| compound | system | functional | remark | result |
|---|---|---|---|---|
| amorphous InGaZnO_x (In/Ga/Zn molar ratio 1/1/2) | O atom (bonded to 2 Ga and 1 Zn; 2.78 Å from the defect) at interstitial H (charge +1; as a hydroxyl; nearest metals Ga at 2.4 Å, Zn at 2.5 Å, Ga at 3.2 Å, In at 3.3 Å and In at 3.6 Å) | LAK on r2SCAN geometries | such values missed their lab check; a learned potential made the glass | ¹⁷O quadrupole coupling constant (C_Q) -4.25 MHz |
| amorphous InGaZnO4 | O atom (bonded to 1 In, 2 Ga and 1 Zn; 3.19 Å from the defect) at an O vacancy holding one H (charge -1; as H on metal; the missing O was bonded to 1 In, 1 Ga and 1 Zn; nearest metals In at 1.5 Å, Ga at 1.6 Å, Ga at 2.6 Å, Ga at 3.5 Å and Ga at 3.6 Å) | r2SCAN meta-GGA | such values missed their lab check; a learned potential made the glass; the structure isn't a minimum in HSE06; metals trap two of the electrons, and in HSE06 such forms are almost never as stable as charge +1 | ¹⁷O quadrupole coupling constant (C_Q) -2.04 MHz; η (EFG) 0.52 |
| amorphous InGaZnO_x (In/Ga/Zn molar ratio 1/3/6) | O atom (bonded to 2 Ga and 2 Zn; 3.80 Å from the defect) at interstitial H (charge -1; as H on metal; nearest metals Ga at 1.7 Å, Zn at 1.8 Å, Ga at 2.2 Å, Ga at 2.6 Å and In at 3.5 Å) | HSE06 on r2SCAN geometries | such values missed their lab check; a learned potential made the glass; usually not the lowest form at this charge | ¹⁷O quadrupole coupling constant (C_Q) 3.82 MHz |
| amorphous In-Ga-O with In:Ga = 1:1 | O atom (bonded to 4 In at 2.16 to 2.32 Å), pristine, quenched model 4 | r2SCAN meta-GGA | such values missed their lab check; a learned potential made the glass | ¹⁷O quadrupole coupling constant (C_Q) -1.97 MHz; η (EFG) 0.61 |
| amorphous InGaZnO_x (In/Ga/Zn molar ratio 1/1/4) | O atom (bonded to 1 In and 2 Zn; 2.63 Å from the defect) at an O vacancy (charge +2; the missing O was bonded to 1 In and 3 Zn; nearest metals In at 2.0 Å, Zn at 2.4 Å, Zn at 2.4 Å, Zn at 2.5 Å and Zn at 3.1 Å) | r2SCAN meta-GGA | such values missed their lab check; a learned potential made the glass | ¹⁷O quadrupole coupling constant (C_Q) 4.95 MHz; η (EFG) 0.70 |
| amorphous In-Ga-Zn oxide (In:Ga:Zn = 2:1:1) | O atom (bonded to 1 In and 3 Zn; 2.85 Å from the defect) at an O vacancy holding one H (charge -1; as H on metal; the missing O was bonded to 2 In and 1 Ga; nearest metals Ga at 1.5 Å, In at 1.7 Å, In at 2.3 Å, Ga at 3.8 Å and In at 3.9 Å) | r2SCAN meta-GGA | such values missed their lab check; a learned potential made the glass; metals trap two of the electrons, and in HSE06 such forms are almost never as stable as charge +1 | ¹⁷O quadrupole coupling constant (C_Q) 3.58 MHz; η (EFG) 0.75 |
| amorphous Ga2O3 | O atom (bonded to 3 Ga; 2.53 Å from the defect) at an O vacancy holding one H (charge -1; as H on metal; the missing O was bonded to 3 Ga; nearest metals Ga at 1.8 Å, Ga at 1.9 Å, Ga at 2.4 Å, Ga at 3.3 Å and Ga at 3.6 Å) | HSE06 on r2SCAN geometries | such values missed their lab check; a learned potential made the glass; metals trap two of the electrons, and in HSE06 such forms are almost never as stable as charge +1 | ¹⁷O quadrupole coupling constant (C_Q) 6.75 MHz |
| amorphous In-Zn oxide (In:Zn = 1:1) | O atom (bonded to 4 In; 3.70 Å from the defect) at interstitial H (charge +1; as a hydroxyl; nearest metals Zn at 2.4 Å, Zn at 2.6 Å, In at 2.6 Å, In at 2.8 Å and In at 3.0 Å) | HSE06 on r2SCAN geometries | such values missed their lab check; a learned potential made the glass | ¹⁷O quadrupole coupling constant (C_Q) 2.03 MHz |
| amorphous InGaZnO_x (In/Ga/Zn molar ratio 5/1/3) | O atom (bonded to 3 In and 1 Zn at 2.07 to 2.29 Å), pristine, quenched model 2 | HSE06 on r2SCAN geometries | such values missed their lab check; a learned potential made the glass | ¹⁷O quadrupole coupling constant (C_Q) 2.78 MHz |
| amorphous InGaZnO_x (In/Ga/Zn molar ratio 3/1/1) | O atom (bonded to 2 In, 1 Ga and 1 Zn; 2.37 Å from the defect) at interstitial H (charge +1; as a hydroxyl; nearest metals In at 2.5 Å, In at 2.8 Å, In at 2.9 Å, In at 3.1 Å and In at 3.1 Å) | LAK on r2SCAN geometries | such values missed their lab check; a learned potential made the glass; the sign means little, as η is near 1 | ¹⁷O quadrupole coupling constant (C_Q) -2.53 MHz |
| amorphous In-Ga-O with In:Ga = 2:1 | O atom (bonded to 2 In and 1 Ga; 2.96 Å from the defect) at interstitial H (charge +1; as a hydroxyl; nearest metals Ga at 2.3 Å, Ga at 2.5 Å, In at 2.7 Å, In at 3.1 Å and In at 3.3 Å) | HSE06 on r2SCAN geometries | such values missed their lab check; a learned potential made the glass; includes a lasting rearrangement of the glass | ¹⁷O quadrupole coupling constant (C_Q) 5.34 MHz |
| amorphous In-Zn-O with In:Zn = 1:3 | O atom (of a hydroxyl; neighbours Zn at 1.96 Å (which has 4 O), In at 2.13 Å (6 O); H at 0.966 Å; 0.97 Å from the defect) at interstitial H (charge -1; as a hydroxyl; nearest metals Zn at 2.4 Å, In at 2.5 Å, Zn at 2.6 Å, In at 2.6 Å and Zn at 2.8 Å) | HSE06 on r2SCAN geometries | such values missed their lab check; a learned potential made the glass; metals trap two of the electrons, and in HSE06 such forms are almost never as stable as charge +1; includes a lasting rearrangement of the glass | ¹⁷O quadrupole coupling constant (C_Q) -6.39 MHz; η (EFG) 0.84 |
| amorphous In-Ga-O with In:Ga = 3:1 | O atom (bonded to 4 In; 2.67 Å from the defect) at interstitial H (charge -1; as H on metal; nearest metals In at 1.9 Å, In at 2.0 Å, Ga at 2.8 Å, Ga at 3.2 Å and In at 3.4 Å) | LAK on r2SCAN geometries | such values missed their lab check; a learned potential made the glass; usually not the lowest form at this charge | ¹⁷O quadrupole coupling constant (C_Q) 2.26 MHz |
| amorphous InGaZnO_x (In/Ga/Zn molar ratio 3/1/2) | O atom (bonded to 3 In and 1 Zn at 1.98 to 2.20 Å), pristine, quenched model 3 | HSE06 on r2SCAN geometries | such values missed their lab check; a learned potential made the glass | ¹⁷O quadrupole coupling constant (C_Q) 1.23 MHz |
| amorphous Ga-Zn oxide (Ga:Zn = 2:1) | O atom (bonded to 3 Ga at 1.82 to 2.06 Å), defect-free, quenched sample 1 | r2SCAN meta-GGA | such values missed their lab check; a learned potential made the glass | ¹⁷O quadrupole coupling constant (C_Q) 5.35 MHz; η (EFG) 0.67 |
| amorphous InGaZnO_x (In/Ga/Zn molar ratio 1/4/1) | O atom (bonded to 3 Ga; 2.63 Å from the defect) at an O vacancy holding one H (charge +1; as H on metal; the missing O was bonded to 3 Ga; nearest metals Ga at 1.8 Å, Ga at 2.0 Å, Ga at 2.1 Å, Ga at 2.8 Å and Ga at 3.4 Å) | LAK on r2SCAN geometries | such values missed their lab check; a learned potential made the glass | ¹⁷O quadrupole coupling constant (C_Q) 6.39 MHz |